First-principles data

## amorphous indium gallium zinc oxide with an atomic ratio of In:Ga:Zn = 1:1:4, In atom (bonded to 5 O at 2.09 to 2.19 Å), melt-quench model no. 4, without defects
DFT-r2SCAN results
remark: such values missed their lab check, which had only other elements; a learned potential made the glass
¹¹⁵In nuclear quadrupole coupling constant (C_Q): 298 MHz
electric-field-gradient (EFG) asymmetry η: 0.30